Within SevenNet-l3i5 (machine-learned potential), SrAg₄Bi₂ [R3̄m] is found to have a formation energy of -0.20 eV per atom.
La₂PtZn [P4/mmm] was studied in BLYP, where its formation energy equals -0.78 eV per atom.
Ba₃Eu₂Nb₄O₁₅ [P3̄m1] was studied in PBE+U, where its formation energy equals -3.29 eV per atom.
Within PET-OMat-S (machine-learned potential), Al₂GaPAs₂ [Imm2] is found to have a formation energy of -0.46 eV per atom.
Within MACE-MPA-0 (machine-learned potential), MoReSe4 [P-6m2] (remark: doubtful: it includes the strain energy of another functional's geometry) is found to have a formation energy of -0.35 eV per atom.
rock-salt zinc monoselenide was studied in DFT (PBEsol), where its formation energy equals -0.41 eV per atom. Experimentally, ZnSe (F-43m) has a formation enthalpy of -38 kcal/mol (298 K).
Within DFT (PBEsol), PbGe₇ [P3m1] is found to have a formation energy of 0.11 eV per atom.
Within PBE+U, Zn₂MnO₄ [P4₁22] is found to have a formation energy of -1.82 eV per atom.
Within PBE+U, RbPdNiF₅ [Imma] is found to have a formation energy of -2.26 eV per atom.
Within DFT (PBE), Ga₃PAsSb [Imm2] is found to have a formation energy of -0.26 eV per atom.
ZnSnSeTe [R3m] was studied in DFT-LDA (remark: doubtful: it includes the strain energy of another functional's geometry), where its formation energy equals -0.20 eV per atom.
Pb₅C₃Ge₂ [R3m] was studied in DFT-LDA, where its formation energy equals 0.57 eV per atom.